DFT results

Crystal & Case & Method & Remark & Energy relative to the polar Pca21 film [meV per formula unit] \\
\hline
Sr-doped antipolar orthorhombic Pbca HfO$_2$ with 3.12% Sr on the cation sites and 1.56% charge-compensating O vacancies on the O sites & +3% biaxial strain relative to the polar phase's (001) plane, lowest-energy orientation for this phase, one Hf$_{31}$SrO$_{63}$ SQS cell & DFT-PBEsol & not checked against measurements & -35.7 \\
polar orthorhombic Hf$_{0.5}$Zr$_{0.5}$O$_2$ (space group 29) with a cation-site Ce fraction of 6.25% & -1% biaxial strain relative to the polar phase's (111) plane, lowest-energy orientation for this phase, one Hf$_{15}$Zr$_{15}$Ce$_2$O$_{64}$ SQS cell & DFT (LDA) & not checked against measurements & 0.0 \\
Hf$_{0.5}$Zr$_{0.5}$O$_2$ in the tetragonal P42/nmc structure with Al replacing 6.25% of the cations, charge-balanced by vacancies on 1.56% of the O sites & -1% biaxial strain relative to the polar phase's (001) plane, lowest-energy orientation for this phase, one Hf$_{15}$Zr$_{15}$Al$_2$O$_{63}$ SQS cell & r²SCAN+rVV10 & this method missed its lab check & 14.1 \\
polar Pca2₁ HfO$_2$ containing Ca on 3.12% of cation sites together with compensating O-site vacancies on 1.56% of O sites & 0% biaxial strain relative to the polar phase's (001) plane, lowest-energy orientation for this phase, one Hf$_{31}$CaO$_{63}$ SQS cell & HSE06 on r²SCAN+rVV10 geometries & not checked against measurements & 0.0 \\
ZrO$_2$ with the tetragonal P42/nmc structure & epitaxially strained to the (001) plane of the polar phase at -3% biaxial strain, in its own lowest-energy orientation & RPA@r²SCAN on r²SCAN+rVV10 geometries & the same calculation in r2SCAN+rVV10 missed its lab check & -7.3 \\
Ce-substituted HfO$_2$ (monoclinic, P21/c) with a Ce cation fraction of 6.25% & -1% biaxial strain relative to the polar phase's (001) plane, lowest-energy orientation for this phase, one Hf$_{30}$Ce$_2$O$_{64}$ SQS cell & DFT-r2SCAN & not checked against measurements & -35.0 \\
monoclinic HfO$_2$ (P21/c) & epitaxially strained to the (001) plane of the polar phase at 0% biaxial strain, in its own lowest-energy orientation & HSE06 on r²SCAN+rVV10 geometries & not checked against measurements & -58.1 \\
antipolar orthorhombic Pbca ZrO$_2$ with cation fractions of 6.25% yttrium and 6.25% tantalum & -2% biaxial strain relative to the polar phase's (001) plane, lowest-energy orientation for this phase, one Zr$_{28}$Y$_2$Ta$_2$O$_{64}$ SQS cell & r²SCAN+rVV10 & not checked against measurements & -43.2 \\
tetragonal (P42/nmc) Hf$_{0.5}$Zr$_{0.5}$O$_2$ doped with 6.25 at.% Ge (cation basis) & -2% biaxial strain relative to the polar phase's (111) plane, lowest-energy orientation for this phase, one Hf$_{15}$Zr$_{15}$Ge$_2$O$_{64}$ SQS cell & DFT-r2SCAN & the same calculation in r2SCAN+rVV10 missed its lab check; the tetragonal cell is distorted, and is tetragonal only on average & -24.8 \\
monoclinic Hf$_{0.5}$Zr$_{0.5}$O$_2$ (P21/c) & -1% biaxial strain relative to the polar phase's (111) plane, lowest-energy orientation for this phase, one Hf$_{16}$Zr$_{16}$O$_{64}$ SQS cell & HSE06 on r²SCAN+rVV10 geometries & not checked against measurements; the monoclinic phase is strongly distorted & -1.8 \\
Ca-doped antipolar orthorhombic Pbca ZrO$_2$ with 3.12% Ca on the cation sites and 1.56% charge-compensating O vacancies on the O sites & +1% biaxial strain relative to the polar phase's (111) plane, lowest-energy orientation for this phase, one Zr$_{31}$CaO$_{63}$ SQS cell & DFT (LDA) & not checked against measurements & -5.9 \\
Ba-doped antipolar orthorhombic Pbca ZrO$_2$ with 3.12% Ba on the cation sites and 1.56% charge-compensating O vacancies on the O sites & -3% biaxial strain relative to the polar phase's (111) plane, lowest-energy orientation for this phase, one Zr$_{31}$BaO$_{63}$ SQS cell & DFT-r2SCAN & not checked against measurements & -30.7 \\